Computed values

DFT (r2SCAN) run on monoclinic NaLaSe2 (space group C2/m, no. 12) finished: mass per unit volume = 4.67 g/cm3, energy relative to competing phases = 38 meV atom⁻¹, atomization energy per atom = 4.50 eV/atom
r2SCAN+rVV10 run on trigonal InSbTe3 (space group P321, no. 150) finished: mass per unit volume = 6.13 g/cm3, energy relative to competing phases = 32 meV atom⁻¹, atomization energy per atom = 2.83 eV/atom
revTPSS run on Cu3Au-type ScPt3 finished: mass per unit volume = 16.92 g/cm3, DOS at EF = 0.73 per eV per atom
r2SCAN+rVV10 run on orthorhombic rubidium germanium chloride (space group Pna21, no. 33) finished: mass per unit volume = 2.93 g/cm3, energy relative to competing phases = 20 meV atom⁻¹, atomization energy per atom = 3.29 eV/atom
DFT (r2SCAN) run on hexagonal CoPt2Sn3 (space group P63/mmc, no. 194) finished: mass per unit volume = 11.72 g/cm3, energy relative to competing phases = 49 meV atom⁻¹, atomization energy per atom = 4.69 eV/atom, DOS at EF = 0.47 per eV per atom
optB86b-vdW run on orthorhombic Ga3IO8 (space group Cmmm, no. 65) finished: mass per unit volume = 6.04 g/cm3, energy relative to competing phases = 32 meV atom⁻¹
r2SCAN+rVV10 run on Be4SeS3 (space group P-43m) finished: mass per unit volume = 2.93 g/cm3, energy relative to competing phases = 12 meV atom⁻¹, atomization energy per atom = 4.59 eV/atom
r2SCANh run on Ag8Cu8Al15SbS32 (space group P-4) finished: mass per unit volume = 3.79 g/cm3
DFT (r2SCAN) run on SrCdHf2O6 (space group R-3) finished: mass per unit volume = 7.79 g/cm3, energy relative to competing phases = 56 meV atom⁻¹, atomization energy per atom = 6.43 eV/atom
DFT (r2SCAN) run on CaTiN2 (space group Pmmn) finished: mass per unit volume = 3.60 g/cm3, energy relative to competing phases = -93 meV atom⁻¹, atomization energy per atom = 5.73 eV/atom
DFT (r2SCAN) run on trigonal Rb4InHf2SnTaO12 (space group P3m1, no. 156) finished: mass per unit volume = 7.23 g/cm3, energy relative to competing phases = 38 meV atom⁻¹
DFT (r2SCAN) run on HfW2Mo9N6 (space group Imm2) finished: mass per unit volume = 11.30 g/cm3, energy relative to competing phases = 151 meV atom⁻¹, atomization energy per atom = 6.05 eV/atom, DOS at EF = 0.46 per eV per atom
DFT (r2SCAN) run on ScPt4Zn3 (space group P4/mmm) finished: mass per unit volume = 14.25 g/cm3, energy relative to competing phases = 64 meV atom⁻¹, atomization energy per atom = 4.69 eV/atom, DOS at EF = 0.29 per eV per atom
r2SCAN+rVV10 run on monoclinic Bi5Te6 (space group Cm, no. 8), spin-restricted finished: mass per unit volume = 6.78 g/cm3, atomization energy per atom = 2.69 eV/atom
r2SCAN+rVV10 run on rhombohedral CsGa(SeO4)2 (space group R-3, no. 148) finished: mass per unit volume = 4.33 g/cm3, energy relative to competing phases = -47 meV atom⁻¹, atomization energy per atom = 3.96 eV/atom
DFT (r2SCAN) run on monoclinic Ni3CoTe8 (space group P2/m, no. 10) finished: mass per unit volume = 7.52 g/cm3, energy relative to competing phases = 65 meV atom⁻¹, atomization energy per atom = 3.22 eV/atom, DOS at EF = 0.38 per eV per atom
DFT (r2SCAN) run on cubic sodium tungstate finished: mass per unit volume = 5.20 g/cm3, energy relative to competing phases = -78 meV atom⁻¹, atomization energy per atom = 5.41 eV/atom
DFT (r2SCAN) run on tetragonal BeSiB2 (space group P42/mmc, no. 131) finished: mass per unit volume = 2.55 g/cm3, atomization energy per atom = 4.79 eV/atom, DOS at EF = 0.20 per eV per atom
DFT (r2SCAN) run on Th7Ni3 (space group P63mc) finished: mass per unit volume = 11.54 g/cm3, energy relative to competing phases = -3 meV atom⁻¹, atomization energy per atom = 5.81 eV/atom, DOS at EF = 1.08 per eV per atom
DFT (r2SCAN) run on hexagonal CaIr (space group P63/mmc, no. 194) finished: mass per unit volume = 7.96 g/cm3, energy relative to competing phases = 17 meV atom⁻¹, atomization energy per atom = 5.05 eV/atom, DOS at EF = 0.26 per eV per atom
DFT (r2SCAN) run on orthorhombic Hf7Rh2B11 (space group Pmmm, no. 47) finished: mass per unit volume = 11.79 g/cm3, energy relative to competing phases = 19 meV atom⁻¹, atomization energy per atom = 7.21 eV/atom, DOS at EF = 0.19 per eV per atom
r2SCAN+rVV10 run on cubic Ca3PbSe3S (space group Pm-3m, no. 221) finished: mass per unit volume = 4.75 g/cm3, energy relative to competing phases = 34 meV atom⁻¹, atomization energy per atom = 4.54 eV/atom
DFT (r2SCAN) run on tetragonal ZrPdP2 (space group P4/nmm, no. 129) finished: mass per unit volume = 6.74 g/cm3, energy relative to competing phases = 135 meV atom⁻¹, atomization energy per atom = 5.04 eV/atom, DOS at EF = 0.61 per eV per atom
r2SCAN+rVV10 run on BaGa2Se4 (space group I422) finished: mass per unit volume = 4.93 g/cm3, energy relative to competing phases = 8 meV atom⁻¹, atomization energy per atom = 3.99 eV/atom [experiment: BaGa2Se4 (SrAl2Se4 type, Cccm): density = 4.78 g/cm³ (directly measured density)]
DFT (r2SCAN) run on CuAu-type NbIr finished: mass per unit volume = 14.95 g/cm3, energy relative to competing phases = -1 meV atom⁻¹, atomization energy per atom = 7.37 eV/atom, DOS at EF = 0.75 per eV per atom [experiment: density = 15.2 g/cm³ (L1_0)]
DFT (r2SCAN) run on cubic BiInSn6Te8 (space group Fm-3m, no. 225) finished: mass per unit volume = 6.53 g/cm3, atomization energy per atom = 2.92 eV/atom, DOS at EF = 0.002 per eV per atom
DFT (r2SCAN) run on hexagonal Sc2Mg3Si3 (space group P63/mcm, no. 193) finished: mass per unit volume = 2.60 g/cm3, energy relative to competing phases = 93 meV atom⁻¹, atomization energy per atom = 3.82 eV/atom, DOS at EF = 0.15 per eV per atom
DFT (r2SCAN) run on tetragonal Ta2FeCo5Be2 (space group P4/mbm, no. 127) finished: mass per unit volume = 10.74 g/cm3, energy relative to competing phases = 14 meV atom⁻¹, atomization energy per atom = 5.40 eV/atom, DOS at EF = 0.35 per eV per atom
DFT (r2SCAN) run on cubic TcIr3 (space group Pm-3m, no. 221) finished: mass per unit volume = 19.80 g/cm3, energy relative to competing phases = 53 meV atom⁻¹, atomization energy per atom = 7.05 eV/atom, DOS at EF = 1.00 per eV per atom
r2SCAN+rVV10 run on ZnMnF6 (space group R-3) finished: mass per unit volume = 4.33 g/cm3, energy relative to competing phases = -78 meV atom⁻¹, atomization energy per atom = 4.00 eV/atom
DFT (r2SCAN) run on orthorhombic Fe2PtB2 (space group Cmmm, no. 65) finished: mass per unit volume = 11.01 g/cm3, energy relative to competing phases = 55 meV atom⁻¹, atomization energy per atom = 5.69 eV/atom, DOS at EF = 0.46 per eV per atom
r2SCAN+rVV10 run on rhombohedral La5Ni3Ga2Si3BrF (space group R3m, no. 160) finished: mass per unit volume = 6.02 g/cm3, energy relative to competing phases = 50 meV atom⁻¹, atomization energy per atom = 5.13 eV/atom, DOS at EF = 0.51 per eV per atom